formula	theory	remark	ΔE_ads (negative for stable adsorption) [eV]	E_f [reference phases: Ta(s), HBr(g), H2(g)] [eV]
TaBr4 on the Al-terminated (110) surface of Al3Ta	optB88-vdW//rev-vdW-DF2	the same calculation in rev-vdW-DF2 missed its lab check	-3.37	-6.01